formula & symmetry & case & functional & remark & result \\
\hline
ordered Hf$_{0.2}$Ti$_{0.8}$C & R$\bar{3}$m, #166 & +3% strain applied along the [11$\bar{2}$0] axis & optB88-vdW & - & average DOS within approximately ±0.2 eV of the Fermi level 0.155 states/eV per atom \\
HfSnS$_4$ & P2/m, #10 & - & SCAN & doubtful: it includes the strain energy of another functional's geometry & E$_f$ -1.07 eV per atom \\
MgCoC4N4Se4 & I-4 & - & PBEsol & doubtful & direction-averaged hole mass m$_h$ (harmonic mean) 2.455 mₑ \\
MnSn$_4$ & Fmmm, #69 & - & r²SCAN & - & volume per atom 25.3 Å³/atom \\
MgAg$_2$SiTeSe$_3$ & Cm, #8 & Cm site ordering, fraction of unlike pairs = 50% & r²SCAN & - & volume per atom 27.0 Å³/atom \\
In$_3$GaAl$_3$P$_7$ & R3m, #160 & - & HSE06 & - & unit-cell parameter a 3.994 Å; unit-cell edge length c 68.66 Å; crystallographic density D$_x$ 3.738 g/cm3; average nearest-neighbor distance 2.409 Å \\
HfMn$_2$As$_2$ & I4/mmm, #139 & - & LDA & - & average DOS within approximately ±0.2 eV of the Fermi level 0.792 states/eV per atom \\
LaFe$_2$AlO$_6$ & P4/mmm, #123 & - & HSEsol & - & highest spin moment of any atom 4.029 Bohr magnetons \\
MnAu$_8$Cu$_2$ & C2/m, #12 & (100) biaxial strain, ε = -0.75% & r²SCAN & - & volume per atom 16.3 Å³/atom \\
KCd$_2$Hg$_2$As$_3$ & R$\bar{3}$m, #166 & - & PBEsol & - & volume per atom 26.2 Å³/atom \\
ordered CuZn$_{0.5}$Cd$_{0.5}$GaS$_3$ & P1, #1 & (001) biaxial strain, ε = -2.4% & r2SCAN+D3(BJ) & - & electron band mass 0.18 mₑ \\
FeCoAl2 & P4/mmm & - & r²SCAN & doubtful: it relaxed to a cell whose proportions differ from the given one's by over 8% & average DOS within approximately ±0.2 eV of the Fermi level 0.448 states/eV per atom; average v$_F$ 4.041 10⁵ m/s; spin polarization P close to the Fermi level -48.28 %; highest spin moment of any atom 2.438 Bohr magnetons \\
Co$_3$Ag$_3$Sn$_2$ & P$\bar{4}$m2, #115 & - & r²SCAN & doubtful & E$_f$ 0.28 eV per atom \\
InAl$_4$P$_4$N & Imm2, #44 & - & SOGGA11 & - & Hill shear modulus 40.52 GPa; Hill-averaged Young's modulus 106.6 GPa; ν$_H$ 0.316; empirical-model Hv 6.118 GPa; v$_L$ (polycrystal) 6.922 km s⁻¹ \\
Pb4GeTe5 & R-3m & - & PBEsol & - & Hill shear modulus 29.90 GPa; Hill-averaged Young's modulus 73.93 GPa; elastic modulus C$_{11}$ 84.26 GPa; elastic modulus C$_{12}$ 18.72 GPa; elastic modulus C$_{13}$ 35.92 GPa \\
U$_2$PdC$_2$ & I4/mmm, #139 & - & PBEsol & - & B$_0$ 171 GPa \\
ordered Hg$_{0.75}$Cd$_{0.25}$S$_{0.5}$Se$_{0.5}$ & Cmm2, #35 & lattice fixed to that of Hg$_3$ZnS$_2$Se$_2$ & HSE06 & - & spectral reflectance at 589 nm 23.74 %; n(589 nm) 2.836; imaginary part of the refractive index at 589 nm 0.401; n(193 nm) 2.351; imaginary part of the refractive index at 193 nm 1.649 \\
Ba$_2$Pd$_4$AuBi$_3$ & P$\bar{4}$m2, #115 & - & PBEsol & - & E$_f$ -0.59 eV per atom \\
KBe$_4$As$_3$ & P4/mmm, #123 & - & r²SCAN & - & electron band mass 0.40 mₑ \\
ordered Mg$_{0.4}$Cd$_{0.4}$Zn$_{0.2}$S & Imm2, #44 & - & PBEsol & - & v$_L$ (polycrystal) 4.955 km s⁻¹; polycrystalline transverse sound velocity 2.331 km s⁻¹; Θ$_D$ (elastic) 275.9 K \\
Ta3Ir3Ge2Si & P-62m & - & PBEsol & - & E$_f$ -0.52 eV per atom \\
MnFe$_8$Ni$_3$ & Pmmm, #47 & P = 10 GPa & HSE03 & - & average DOS within approximately ±0.4 eV of the Fermi level 0.300 states/eV per atom; spin polarization P close to the Fermi level -18.99 %; highest spin moment of any atom 3.835 Bohr magnetons \\
RhNi$_4$ & I4/mmm, #139 & - & r2SCAN+rVV10 & - & total magnetic moment per atom 0.79 μB/atom \\
Zr$_4$PbSiN$_2$ & P2/m, #10 & - & HSE06 & - & lowest optical-branch frequency at the BZ center (negative for an imaginary mode) -51.60 1/cm \\